Computed values

Formula; Space group; System; Method; Remark; Result
V_N + 2F defect close to the Al2O3/GaN(0001) interface; -; N-face GaN(000-1)/Al2O3, interface no. 2, 0.9 Å on the GaN side; HISS; "one site in one model; a lower state of another sort isn't counted; includes a wider rearrangement of the stack; its depth differs with its charge; not checked against measurements"; binding energy (positive if bound) relative to 2 free F atoms (Fermi level at the VBM of GaN) 6.88 eV
HfO2 with the monoclinic P21/c structure, Li acceptors on 6.25% of the cation sublattice, O-site vacancies (4.69%) providing charge compensation; -; fully relaxed, single Hf30Li2O61 SQS; r2SCAN+rVV10; -; "monoclinic angle 99.3 degrees; volume per cation site 34.21 Å³"
atomic H adsorbed on Al/Rh-terminated RhAl(110) precovered with 4.0 Al(CH3) per nm²; -; 1.01 nm² cell; rev-vdW-DF2; -; "shortest bond from adsorbate H to surface Rh 1.87 Å; shortest bond from adsorbate H to surface Al 1.97 Å"
amorphous phase of In-Ga-Zn-O with 1:2:1 cation stoichiometry; -; "O atom (bonded to 2 Ga and 1 Zn; 2.97 Å from the defect) at interstitial H (charge -1; as H on metal; nearest metals In at 1.7 Å, Ga at 1.8 Å, Ga at 2.5 Å, Zn at 3.1 Å and Ga at 3.4 Å)"; HSE06 on r2SCAN geometries; "such values missed their lab check; a learned potential made the glass; usually not the lowest form at this charge; includes a lasting rearrangement of the glass"; quadrupole coupling C_Q of ¹⁷O 6.71 MHz
polar orthorhombic HfO2 (space group 29) with cation-site Sc at 6.25% and compensating O vacancies on 1.56% of the O sublattice; -; (001) epitaxial film, biaxial strain of -2%, alloy modelled by one Hf30Sc2O63 SQS, spatially uniform switching by oxygen transit through the metal planes, via Pbcm; r2SCAN+rVV10; not checked against measurements; "switching barrier 146.1 meV per formula unit; energy of the reversed state relative to the start, with the dopants left in place 1.7 meV per formula unit; spontaneous polarization (half the charge switched along c) 66.6 μC/cm²"
β-Si3N4; -; C atom occupying a Si lattice site adjacent to a Hf atom occupying a Si lattice site (C(Si)–Hf(Si)), total magnetization (μB): 1 for q = -1, 0 for q = -2; DD-r2SCAN; "it has rearranged away from the named sites; one vibration describes it poorly; such values missed their lab check"; "Huang Rhys factor (charge -1, from the geometry of charge -2) 42; effective phonon energy (charge -1, along the -1/-2 configuration coordinate) 74 meV; Huang Rhys factor (charge -2, from the geometry of charge -1) 33; effective phonon energy (charge -2, along the -1/-2 configuration coordinate) 54 meV; emission width at 0 K (electron capture at charge -1) 0.41 eV"
clean Mo(110); -; Cl atom (bonded to Ta) of intact adsorbed TaCl5, 0.89 nm⁻² coverage; RPBE ΔSCF on r2SCAN+rVV10 geometries; "not checked against measurements; at best metastable, as a reacted form is lower; a charge-transfer final state, so the main line may lie higher"; core-level Cl 2p3/2 binding-energy shift (relative to Cl bonded to Ta in gaseous TaCl5, a mean over 5 such atoms, after adding the adsorbate-free surface's work function) -3.87 eV
otherwise H-covered InN(0001)-2×2 with N adatoms; -; reaction CH3* + H* → CH4(g) (recombinative desorption) at an adatom and the nearest rest atom (N-CH3 and In-H), 1.30 nm² cell; RPBE//r2SCAN+rVV10; not checked against measurements; reaction energy (to the adsorbed products, before desorption) 1.05 eV
zircon-type ZrSiO4; -; N atom occupying an O lattice site adjacent to an O vacancy (N(O)–V(O)), charge +2, spin 1/2, about Cs symmetry, nucleus: O with 1 Si at 1.63 Å and 2 Zr at 2.10 to 2.37 Å, 2.94 Å from the atom with the most spin, mean of 2 alike; r2SCAN on HSE06 geometries; in a test radical the isotropic part was over 25% off the all-electron value; "isotropic ¹⁷O hyperfine coupling a -5.69 MHz; axial ¹⁷O hyperfine coupling b (A∥ = a + 2b) -2.84 MHz"
single Ta atom adsorbed on Rh(111) at a biaxial strain of −3%; -; -; PBEsol; -; "distance to the nearest Rh atom (at its lowest site) 2.32 Å; height above the clean surface's outermost atom (at its lowest site) 1.83 Å; Bader charge (at its lowest site) 1.04 e; magnitude of its Hirshfeld spin moment (at its lowest site) 0.00 μB; energy in the hcp hollow less that in the fcc hollow -0.149 eV"
diffusion of the pair of substitutional Ru and a vacancy on Al sites in bulk Al3Sc; -; -; PBEsol; the same calculation in r2SCAN missed its lab check; migration barrier 2.00 eV
near-interface O vacancy in Si2N2O/Si(001); -; depth 0.3 Å in a-Si2N2O from interface 1, site with 2 Si bonds, Fermi level at the Si valence-band maximum, referenced to O2 molecules; HISS; "one site in one model; includes a wider rearrangement of the stack; not checked against measurements"; formation energy (charge 0) 5.53 eV
clean Nb(110); -; ordered monolayer of the thiol C10H5F17S (R-SH → RS* + ½ H2, R = 1H,1H,2H,2H-perfluorodecyl), packing density 2.61 molecules/nm², 1 per supercell; rev-vdW-DF2; "this kind of calculation missed its lab check; such changes were mostly too negative"; change in work function on coating -0.93 eV
Q³ α-cristobalite SiO2(101) surface (4.9 SiOH nm⁻²); -; band of the O-H stretch of OH bonded to Hf (one mode per cell) at the reacting site after the step Hf-O-H* + GaMe3 → Hf-O-GaMe2* + CH4 (earlier: HfCl4 binds at O-H and loses Cl as HCl, then H2O replaces the grafted group's Cl with OH, releasing HCl (three times)), 1.6 nm² per periodic cell; PBEsol; "such values missed their lab check in r2SCAN+rVV10; the product may have lower forms"; harmonic wavenumber 3750 cm-1
MoSi2; I4/mmm, tetragonal; Ir at an interstitial site (Ir(i)); r2SCAN; -; "Bader charge of Ir -3.18 e; magnetic moment of Ir 0 μB; relaxation volume 28.4 Å³; shortest Ir-Si distance 2.17 Å; shortest Ir-Mo distance 2.68 Å"
InGaZnO4 (amorphous); -; "O atom (bonded to 1 In and 2 Ga; 2.75 Å from the defect) at an O vacancy (charge +2; the missing O was bonded to 1 In, 1 Ga and 2 Zn; nearest metals Zn at 1.9 Å, Ga at 2.0 Å, Zn at 2.4 Å, In at 2.5 Å and Ga at 3.2 Å)"; HSE06 on r2SCAN geometries; "such values missed their lab check; a learned potential made the glass"; quadrupole coupling C_Q of ¹⁷O 5.64 MHz
Hf_Mo near the amorphous HfO2/MoS2 monolayer heterointerface; -; 3.0 Å into monolayer MoS2 from interface 2, site bonded to 6 S; HISS; "one site in one model; shallow levels aren't counted; a broken-symmetry spin state"; "stable charge with the Fermi level at the VBM of monolayer MoS2 1 e; stable charge with the Fermi level at the CBM of monolayer MoS2 -2 e"
SnS-type SiGeS2 monolayer, SiS side up and GeS side down; -; uniform switching path, fixed lattice constants; LDA; "not checked against measurements; the gap closes away from the polar form, so it's sensitive to the k-mesh"; switching barrier 458.61 meV per 4-atom cell
amorphous phase of In-Ga-Zn-O with 4:1:1 cation stoichiometry; -; Zn atom (bonded to 4 O at 1.86 to 2.04 Å), quenched sample no. 6, free of defects; LAK on r2SCAN geometries; "such values missed their lab check; a learned potential made the glass"; quadrupole coupling C_Q of ⁶⁷Zn -26.3 MHz
H interstitial in amorphous In-Ga-O (In:Ga = 1:5); -; Fermi energy at E_C, chemical potential set by ½H2; HISS; "a learned potential made the glass; the activation energy is too high, to judge by measurements"; standard deviation over samples of the lowest formation energy plus long-range migration barrier (charge +1) 0.13 eV
AbA–BcB stacking of bilayer WSSe with its Se-W-S sheets in Se-to-Se contact; -; with -2% biaxial strain applied, stacking notation starts at the bottom, capitals mark anions; optB86b-vdW; not checked against measurements; "valence band maximum relative to the vacuum above -5.898 eV; conduction band minimum relative to the vacuum above -4.457 eV"
C substituting for O, with H added, near the a-Al2O3/a-In3GaZn2O8 interface; -; in the amorphous Al2O3, 0.3 Å away from interface 1; HSE06; "one site in one model; shallow levels aren't counted; the passivant doesn't stay bonded at the defect; includes a wider rearrangement of the stack"; "stable charge with the Fermi level at the VBM of amorphous In3GaZn2O8 7 e; stable charge with the Fermi level at the CBM of amorphous In3GaZn2O8 5 e"
PtSi; Pnma, orthorhombic; MnP-type phase, lattice parameters b < a < c, shear deformation in the (010)[100] system with relaxation of the other stresses; r2SCAN; "in r2SCAN the structure is unstable, or nearly so, even before it's strained; the structure may change to another form before the highest stress"; "true shear stress (at 30.6% shear strain) 6.63 GPa; true shear stress (at 31.5% shear strain) 6.60 GPa; true shear stress (at 35% shear strain) 6.96 GPa; true shear stress (at 38.5% shear strain) 7.50 GPa; true shear stress (at 42% shear strain) 7.83 GPa"
Ca adatom on free-standing O-doped 1H-MoTe2 monolayer (one upper-face Te replaced by O); -; relaxed adsorption configuration, approached from below; r2SCAN+rVV10; -; "Bader charge of Ca 1.44 e; shortest Ca-Te distance 2.91 Å"
amorphous phase of In-Ga-Zn-O with 1:3:6 cation stoichiometry; -; Zn atom (bonded to 4 O at 1.92 to 2.05 Å) (the lower in coupling of 2 such), quenched sample no. 7, free of defects; r2SCAN with semicore states; "such values missed their lab check; a learned potential made the glass; the sign means little, as η is near 1"; quadrupole coupling C_Q of ⁶⁷Zn 21.8 MHz
loss of one H atom from adsorbed CH2CH to the Si/Ti-terminated Ti5Si3(0001) surface, leaving CH2C* and H*; -; -; harmonic transition-state theory on optB88-vdW//rev-vdW-DF2; "the same calculation in rev-vdW-DF2 missed its lab check on barriers; the program warned about an electronic state"; "log10 of the forward rate constant in s⁻¹ (200 °C) 5.8; log10 of the forward rate constant in s⁻¹ (300 °C) 7.2; log10 of the forward rate constant in s⁻¹ (400 °C) 8.1"
Cu on a Ni site at the Σ5 (210)[001] symmetric tilt grain boundary of CaF2-type NiSi2; -; solute swapped for a Ni atom 2.0 Å from the plane of the boundary, one per 1.30 nm² of boundary area; r2SCAN; not checked against measurements; segregation energy from a substitutional site in bulk NiSi2 (negative if bound) -0.35 eV
ligand redistribution HfH2I2(g) + BH3(g) → HfH3I(g) + BH2I(g); -; -; collision-limit rate theory on PBE0-D3(BJ)//ωB97X-D3(BJ); "not checked against measurements; no saddle was found, and the real rate may be far lower; one step's saddle wasn't found in DFT; the pair may be trapped as a complex"; "log10 of an upper bound on the rate constant in cm³ molecule⁻¹ s⁻¹ (100 °C, high-pressure limit) -26.5; log10 of an upper bound on the rate constant in cm³ molecule⁻¹ s⁻¹ (200 °C, high-pressure limit) -22.6; log10 of an upper bound on the rate constant in cm³ molecule⁻¹ s⁻¹ (300 °C, high-pressure limit) -20.1; log10 of an upper bound on the rate constant in cm³ molecule⁻¹ s⁻¹ (400 °C, high-pressure limit) -18.4"
V_In with added H near the a-HfO2/a-In2O3 interface; -; in the amorphous In2O3, 0.8 Å away from interface 1; HISS; "one site in one model; involves a charge at which the stack's own anions bond to each other; the same calculation in HSE06 missed its lab check"; "transition level above valence band of amorphous In2O3 (+2/-1) 1.88 eV; transition level above valence band of amorphous In2O3 (+2/-2) 1.78 eV"
fluorine-terminated bixbyite-type In2O3(111) with a F surface density of 3.4 nm⁻²; -; ligand transfer F* + In(CH3)3 → CH3* + InF(CH3)2, which hands CH3 to a top In atom (originally bonded to 3 O and 3 F), 1.78 nm² slab cell; r2SCAN+rVV10; -; length of the new C-In bond in the product 2.20 Å
amorphous In-Zn-O with In:Zn = 1:5; -; "O atom (bonded to 4 Zn; 2.91 Å from the defect) at interstitial H (charge +1; as a hydroxyl; nearest metals Zn at 2.3 Å, Zn at 2.3 Å, Zn at 2.6 Å, Zn at 2.6 Å and Zn at 2.7 Å)"; r2SCAN; "such values missed their lab check; a learned potential made the glass"; "quadrupole coupling C_Q of ¹⁷O -2.75 MHz; field-gradient asymmetry η 0.42"
amorphous phase of In-Ga-Zn-O with 2:1:3 cation stoichiometry; -; "O atom (bonded to 3 In and 1 Zn; 3.07 Å from the defect) at an O vacancy holding one H (charge -1; as H on metal; the missing O was bonded to 2 In and 2 Zn; nearest metals In at 1.4 Å, In at 2.3 Å, Zn at 2.4 Å, Zn at 3.1 Å and Zn at 3.1 Å)"; r2SCAN; "not checked against measurements; a learned potential made the glass; it may ionize in a larger cell; metals trap two of the electrons, and in HSE06 such forms are almost never as stable as charge +1; without the cell's charged background, about 0.2 eV higher per unit of positive charge; with the core hole its sign may differ"; "initial-state O 1s binding-energy shift (relative to its element's mean in the defect-free film) -0.02 eV; initial-state O 1s binding-energy shift (relative to the same atom without the defect) 0.02 eV"